Crystal, Space group, Theory, Result
MgCuAl2, Cmcm, PBEsol, rise of the phonon-limited resistivity with temperature at 300 K 0.39 % per K
LaNi3Rh2, Cmmm, PBEsol, rise of the phonon-limited resistivity with temperature at 300 K 0.36 % per K
antiperovskite CInTi3, -, PBEsol, rise of the phonon-limited resistivity with temperature at 300 K 0.39 % per K
Ba2BiSb2, "Immm, No. 71", PBEsol, rise of the phonon-limited resistivity with temperature at 300 K 0.34 % per K
MoOsTa2, "Fm-3m, No. 225", PBEsol, rise of the phonon-limited resistivity with temperature at 300 K 0.37 % per K
CNZr2, "R-3m, No. 166", PBEsol, rise of the phonon-limited resistivity with temperature at 300 K 0.48 % per K
Ca3Co4Si4, "I-43m, No. 217", PBEsol, rise of the phonon-limited resistivity with temperature at 300 K 0.40 % per K
GeSbTi, "P4/nmm, No. 129", PBEsol, rise of the phonon-limited resistivity with temperature at 300 K 0.38 % per K
LuP2Tc4, "Cmmm, No. 65", PBEsol, rise of the phonon-limited resistivity with temperature at 300 K 0.39 % per K
ε-OTi, -, PBEsol, rise of the phonon-limited resistivity with temperature at 300 K 0.46 % per K
HgPd5Se, "P4/mmm, No. 123", PBEsol, rise of the phonon-limited resistivity with temperature at 300 K 0.35 % per K
Hg2Rh, "P4/mmm, No. 123", PBEsol, rise of the phonon-limited resistivity with temperature at 300 K 0.35 % per K
C2Ga2HfNb3, "P3m1, No. 156", PBEsol, rise of the phonon-limited resistivity with temperature at 300 K 0.39 % per K
CSnTi2 MAX phase, "P63/mmc, No. 194", PBEsol, rise of the phonon-limited resistivity with temperature at 300 K 0.42 % per K
MgHg2, I4/mmm, PBEsol, rise of the phonon-limited resistivity with temperature at 300 K 0.34 % per K
ThSi2-type Si2Y, -, PBEsol, rise of the phonon-limited resistivity with temperature at 300 K 0.37 % per K
trigonal Ge2Sr, -, PBEsol, rise of the phonon-limited resistivity with temperature at 300 K 0.36 % per K
CsCl-type LiPd, -, PBEsol, rise of the phonon-limited resistivity with temperature at 300 K 0.37 % per K
AsSiTa, "P4/nmm, No. 129", PBEsol, rise of the phonon-limited resistivity with temperature at 300 K 0.38 % per K
CeLiNi2P2, "P-3m1, No. 164", PBEsol, rise of the phonon-limited resistivity with temperature at 300 K 0.37 % per K
GeLa2Se, "P4/mmm, No. 123", PBEsol, rise of the phonon-limited resistivity with temperature at 300 K 0.35 % per K
PaBC, Cmcm, PBEsol, rise of the phonon-limited resistivity with temperature at 300 K 0.49 % per K
GeSeTh, "I4/mmm, No. 139", PBEsol, rise of the phonon-limited resistivity with temperature at 300 K 0.34 % per K
N2Sr, "I4/mmm, No. 139", PBEsol, rise of the phonon-limited resistivity with temperature at 300 K 0.40 % per K; product of density and phonon-limited resistivity at 300 K 54.8 μΩ cm g/cm³